{"formula": "diamond-cubic Ge", "sg": "Fd-3m", "case": "vacancy complexed with an As substitutional (V_Ge–As_Ge), total spin moment of 1 μB in the 0 charge state and 0 μB in the -1 charge state", "xc": "HISS", "remark": "the spin is unsure; this method missed its lab check", "E(0/-) - E_VBM [eV]": 0.40, "E_CBM - E(0/-) [eV]": 0.66}
{"formula": "Si2CN4", "sg": "Aea2", "case": "Er substitutional on Si (Er_Si)", "xc": "DD-RSH-CAM", "remark": "the carriers may be the host's own; a charge may not be stable; this method missed its lab check; 4f levels left out", "E(3+/2+) - E_VBM [eV]": 1.47, "E_CBM - E(3+/2+) [eV]": 5.98, "E(2+/0) - E_VBM [eV]": 1.56, "E_CBM - E(2+/0) [eV]": 5.90}
{"formula": "MgO", "sg": "Fm-3m", "case": "Tc on Mg's site, net spin 1 μB at charge 0 and 0 μB at charge -1", "xc": "DD-r2SCAN", "E(0/-) - E_VBM [eV]": 6.44, "E_CBM - E(0/-) [eV]": 2.18}
{"formula": "4H-SiC", "sg": "P6_3mc", "case": "C vacancy complexed with a vanadium substitutional on Si, hh configuration (C at an h site, Si at an h site), magnetic moment 1 μB in charge state 0 and 0 μB in charge state -1", "xc": "HISS", "remark": "the spin is unsure; this method missed its lab check", "E(0/-) - E_VBM [eV]": 2.10, "E_CBM - E(0/-) [eV]": 1.58}
{"formula": "rutile GeO2", "sg": "P4_2/mnm", "case": "Zn substitutional on Ge (Zn_Ge), total spin moment of 1 μB in the -1 charge state and 0 μB in the -2 charge state", "xc": "DFT (r2SCAN)", "remark": "this method missed its lab check", "E(-/2-) - E_VBM [eV]": 0.60, "E_CBM - E(-/2-) [eV]": 1.90}
{"formula": "zinc-blende GaAs", "case": "Pd substitutional on Ga (Pd_Ga), total spin moment of 3 μB in the 0 charge state and 2 μB in the -1 charge state", "xc": "HISS", "remark": "the spin is unsure; this method missed its lab check", "E(0/-) - E_VBM [eV]": 0.64, "E_CBM - E(0/-) [eV]": 1.08}
{"formula": "ordered Hf0.5Zr0.5O2", "sg": "Pc", "case": "S substitutional on O (S_O), O site, CN = 2 Hf + 2 Zr, ⟨d⟩ = 2.19 Å, M = 0 μB (q = +6) and 1 μB (q = +5)", "xc": "hybrid DFT (HSE06)", "remark": "it has rearranged away from the named sites; one charge is never the lowest (negative U); an unsure charge correction; a lower structure may be missing", "E(6+/5+) - E_VBM [eV]": 3.06, "E_CBM - E(6+/5+) [eV]": 2.56}
{"formula": "luzonite Ga0.75Al0.25As", "case": "Ge substitutional on Al (Ge_Al), chemically ordered alloy", "xc": "G0W0@r2SCAN + r2SCAN relaxation energies", "remark": "not converged with the cell's size; not checked against measurements", "E(+/0) - E_VBM [eV]": 1.80}
{"formula": "monoclinic ZrO2", "sg": "P2_1/c", "case": "Sc substitutional on Zr complexed with a Cl substitutional on O (Sc_Zr–Cl_O), global-minimum configuration found for each charge state", "xc": "hybrid DFT (HSE06)", "remark": "not checked against measurements", "E(0/-) - E_VBM [eV]": 5.02, "∂(ε(0/-1) − E_VBM)/∂P [meV/GPa]": 8, "pressure coefficient of the (0/-1) transition level relative to the conduction band, as depth below the CBM [meV/GPa]": -11}
{"formula": "GaAl3P4", "sg": "P-43m", "case": "Zr on Al's site, an ordered alloy", "xc": "DD-RSH-CAM", "remark": "less sure for a partly filled d or f shell; this method missed its lab check", "E(+/0) - E_VBM [eV]": 1.72, "E_CBM - E(+/0) [eV]": 0.74}
{"formula": "zircon-type HfSiO4", "case": "Mn substitutional on Si (Mn_Si)", "xc": "hybrid DFT (HSE06)", "remark": "less sure for a partly filled d or f shell; the host's gap may be too narrow; this method missed its lab check", "E(+/0) - E_VBM [eV]": 1.75, "E_CBM - E(+/0) [eV]": 5.49, "E(0/-) - E_VBM [eV]": 3.05, "E_CBM - E(0/-) [eV]": 4.20, "E(-/2-) - E_VBM [eV]": 4.61, "E_CBM - E(-/2-) [eV]": 2.63}
{"formula": "Ni_S in free-standing monolayer 1T-SnS2", "xc": "hybrid DFT (HSE06)", "remark": "the same atoms are lower as another defect; such values missed their lab check", "E(+/0) - E_VBM [eV]": 1.68, "E_CBM - E(+/0) [eV]": 0.84, "defect level ε(+1/0) with respect to the vacuum level [eV]": -5.76, "E(0/-) - E_VBM [eV]": 2.14, "E_CBM - E(0/-) [eV]": 0.38, "defect level ε(0/-1) with respect to the vacuum level [eV]": -5.30}